Computed values

According to HSE06, YSc$_2$As$_3$ in I4/mmm (on the lattice of YSc2Sb3) has a density of states within about 0.2 eV of the Fermi level of 0.045 states/eV per atom.
At the LDA level, delta′-Ti2N in I41/amd (+2.4% uniaxial strain along [001]) shows a density of states within about 0.2 eV of the Fermi level of 0.416 states/eV per atom.
According to optB88-vdW, NbMo$_2$Ni in R-3m has a density of states within about 0.2 eV of the Fermi level of 0.979 states/eV per atom and a mean Fermi velocity of 4.084 10⁵ m/s.
At the r²SCAN level, HfTaC$_2$ in R-3m (-1% biaxial strain in the (10-10) plane) shows a density of states within about 0.2 eV of the Fermi level of 0.261 states/eV per atom, a mean Fermi velocity of 7.868 10⁵ m/s, an energy relative to the unstrained cell of 4.962 meV/atom and a mean in-plane stress, positive in tension of -6.788 GPa.
At the HSE06 level, Zn4NiCuGa2 in P4/mmm shows a density of states within about 0.2 eV of the Fermi level of 0.232 states/eV per atom.
At the HSE06 level, V2AuAl in I4/mmm shows a density of states within about 0.2 eV of the Fermi level of 0.391 states/eV per atom.
According to rSCAN, Al$_2$SbBi in R-3m has a density of states within about 0.2 eV of the Fermi level of 0.479 states/eV per atom and a mean Fermi velocity of 8.585 10⁵ m/s.
At the r²SCAN level, Fe$_2$PtNi$_5$ in Cmmm shows a density of states within about 0.2 eV of the Fermi level of 0.607 states/eV per atom, a spin polarisation near the Fermi level of -54.03 % and a largest spin moment on one atom of 3.215 μB.
At the GGA-PBEsol level, CaYZn$_2$Ga$_2$ in P-3m1 (-1% biaxial strain in the (0001) plane) shows a density of states within about 0.2 eV of the Fermi level of 0.401 states/eV per atom, an energy relative to the unstrained cell of 2.101 meV/atom and a mean in-plane stress, positive in tension of -1.593 GPa.
At the GGA-PBEsol level, Sr2AgAuBi2 in P-4m2 (+2% uniaxial strain along [100]) shows a density of states within about 0.2 eV of the Fermi level of 0.097 states/eV per atom, an energy relative to the unstrained cell of 1.855 meV/atom and a uniaxial stress, positive in tension of 0.995 GPa.
According to GGA-PBEsol, Sc$_3$In in Pm-3m has a density of states within about 0.2 eV of the Fermi level of 1.855 states/eV per atom, a mean Fermi velocity of 1.668 10⁵ m/s, a shear modulus (Hill average) of 36.10 GPa, a Young's modulus (Hill average) of 91.78 GPa, an elastic constant C11 of 102.0 GPa and an elastic constant C12 of 49.28 GPa.
According to N12, UV$_2$ in Fd-3m (+4.5% uniaxial strain along [001], other dimensions held) has a density of states within about 0.2 eV of the Fermi level of 2.220 states/eV per atom, an energy relative to the unstrained cell of 21.08 meV/atom and a uniaxial stress, positive in tension of 9.493 GPa.
At the LDA level, ScPt2Sn in Cmcm (remark: doubtful) shows a density of states within about 0.2 eV of the Fermi level of 0.409 states/eV per atom.
According to HSE06, KNp2Te6 in Immm has a density of states within about 0.2 eV of the Fermi level of 0.315 states/eV per atom.
According to HSE06, scandium digermanide in Cmcm (+2.25% shear strain between [100] and [001]) has a density of states within about 0.2 eV of the Fermi level of 0.316 states/eV per atom, an energy relative to the unstrained cell of 2.375 meV/atom and a shear stress of 1.896 GPa.
According to HSE06, CuZnTe2 in P3m1 has a density of states within about 0.2 eV of the Fermi level of 0.376 states/eV per atom and a mean Fermi velocity of 6.156 10⁵ m/s.
According to HSEsol, CaLaAuCd in F-43m (on the lattice of CaLaAuZn) has a density of states within about 0.2 eV of the Fermi level of 0.534 states/eV per atom and a mean Fermi velocity of 4.980 10⁵ m/s.
At the mBEEF level, Nb2RuCo3 in R-3m shows a density of states within about 0.2 eV of the Fermi level of 1.390 states/eV per atom.
At the r²SCAN level, HfRh in P4/mmm (on the lattice of TaRh) shows a density of states within about 0.2 eV of the Fermi level of 0.781 states/eV per atom, a mean Fermi velocity of 6.282 10⁵ m/s, a shear modulus (Hill average) of 50.36 GPa, a Young's modulus (Hill average) of 142.0 GPa, an elastic constant C11 of 416.0 GPa and an elastic constant C12 of 147.3 GPa.
According to rSCAN, Al$_3$NbMo$_4$ in P4/mmm has a density of states within about 0.2 eV of the Fermi level of 0.598 states/eV per atom.
According to AM05, Cu$_2$Te$_2$Se in C2/m (on the lattice of Ag2Te2Se) has a density of states within about 0.2 eV of the Fermi level of 0.704 states/eV per atom.
At the r2SCAN+rVV10 level, Ta$_3$Ag$_2$ in I4/mmm (on the lattice of Ta3Cu2) shows a density of states within about 0.2 eV of the Fermi level of 0.506 states/eV per atom.
According to GGA-PBEsol, Nb$_5$CN$_4$ in R-3m has a density of states within about 0.2 eV of the Fermi level of 0.430 states/eV per atom.
At the r²SCAN level, tetragonal triuranium silicide (+3.6% biaxial strain in the (100) plane) shows a density of states within about 0.2 eV of the Fermi level of 2.017 states/eV per atom, an energy relative to the unstrained cell of 44.33 meV/atom and a mean in-plane stress, positive in tension of 9.797 GPa.